We ran RPA@r²SCAN on monoclinic Co3Si4 in #12 and found that its ΔH_f is -0.2 eV atom⁻¹.
When In substituting for Al in YSc2AlO6 in R3 (1 in 4) is calculated with DFT-r2SCAN, the ΔE_sub is 3.4 eV.
We ran mBEEF on an I-on-S substitution (5-fold site) in triclinic CrV2S4 in #2 (1 in 16) (remark: doubtful) and found that its density of electronic states g(E) within roughly 0.4 eV on either side of the Fermi level is 0.279 states/eV per atom, its degree of spin polarisation around E_F is 13.30 %, its total magnetization of the cell is 0.430 μ_B and its largest atomic spin magnetic moment is 2.852 μ_B.
We ran rVV10 on a neutral F interstitial defect in monoclinic Cd2Sn3ZnO6 in #8 (24-atom cell, from the pure elements) (remark: doubtful: it relaxed to a cell whose proportions differ from the given one's by over 8%) and found that its defect formation enthalpy ΔH_f is -3.2 eV.
When trigonal ordered Hf0.75Ti0.25As in #156 is calculated with DFT-PBEsol, the ΔH_f is -1.0 eV atom⁻¹.
When a neutral Ga-on-Sn antisite (4-fold site) in tetragonal Sr2Cu4GaSn3 in #115 (30-atom cell, from the pure elements) is calculated with DFT-PBEsol (remark: doubtful), the defect formation enthalpy ΔH_f is 0.1 eV.
When tetragonal Sr2As in #139 is calculated with DFT-PBEsol, the calculated E_gap (HOMO-LUMO) is 0.000 eV.
When corundum-type V2O3 is calculated with AM05, the total magnetic moment per atom is 0.5 μB/atom.
When a Sn-on-Ga substitution in trigonal GaAl2P3 in #157 (1 in 6) is calculated with optB88-vdW, the calculated largest E_g near the Fermi energy is 1.454 eV and the calculated E_gap (HOMO-LUMO) is 0.000 eV.
We ran optB88-vdW on an Ir-on-Ge substitution in argutite (GeO2) (1 in 8) and found that its total magnetization of the cell is 1.031 μ_B and its largest atomic spin magnetic moment is 0.588 μ_B.
We ran DFT-HSE06 on monoclinic Pb6S5 in #12 (remark: doubtful: it includes the strain energy of another functional's geometry) and found that its ΔH_f is -0.4 eV atom⁻¹.
We ran DFT-r2SCAN on monoclinic La2Pt2Sn in #10 and found that its V/N is 25 A^3/atom.